First-principles data

## CsGaInO$_{4}$Rb (I-4), under 6 GPa
HSE06 results
calculated smallest direct gap: 4.199 eV

## CoMg$_{2}$Sn (P6$_{3}$/mmc), [11-20] axis strained uniaxially by -1%
r2SCAN results
lowest optical phonon at the zone centre (negative if imaginary): 83.72 cm⁻¹

## CaPd2GeSi (I4mm)
BLYP results
density of states within about 0.2 eV of the Fermi level: 0.561 states/eV per atom

## CoMn$_{2}$Ni$_{3}$ (P3m1)
MACE-MPA-0 (machine-learned potential) results
volume: 11 Å³/atom

## CaF$_{6}$NaRb$_{2}$ (Fm-3m)
r2SCAN results
lowest optical phonon at the zone centre (negative if imaginary): -34.90 cm⁻¹

## FrLuTe2 (P63/mmc)
r2SCAN results
volume: 39 Å³/atom

## Hg$_{4}$MgSTe$_{4}$ (I-4m2), under biaxial strain of +1.5% in the (001) plane, other dimensions fixed
N12 results
energy relative to the unstrained cell: 3.484 meV/atom
mean in-plane stress, positive in tension: 1.192 GPa

## RbNbS3 (Amm2)
PBEsol results
lattice constant a: 4.695 Å
lattice constant b: 6.951 Å
lattice constant c: 7.198 Å
density: 3.881 g/cm³
mean distance to the nearest neighbour: 2.501 Å
mean distance from Nb to its 4 nearest neighbours: 2.335 Å

## AlGaInN$_{3}$ (Pmm2)
r2SCAN results
lowest optical phonon at the zone centre (negative if imaginary): 85.47 cm⁻¹
mean lattice thermal conductivity at 300 K: 63.84 W/(m K)
mean lattice thermal conductivity at 300 K with a single isotope of each element: 65.37 W/(m K)

## SrNiRuGe2 (I-4m2), +3% biaxial strain in the (001) plane
r2SCAN results
lattice constant a: 4.200 Å
lattice constant c: 10.73 Å
density: 6.889 g/cm³
mean distance to the nearest neighbour: 2.604 Å
shortest distance from Ru to its first shell of neighbours: 2.427 Å
longest distance from Ru to its first shell of neighbours: 2.427 Å

## CuGa$_{2}$Hf (P4/mmm), at the lattice parameters of TaCuGa$_{2}$
r2SCAN+D3(BJ)-ATM results
density of states within about 0.2 eV of the Fermi level: 0.279 states/eV per atom
mean Fermi velocity: 7.294 10⁵ m/s

## CTi$_{6}$Zn$_{2}$ (P-62m)
r2SCAN+SOC results
density of states within about 0.2 eV of the Fermi level: 1.131 states/eV per atom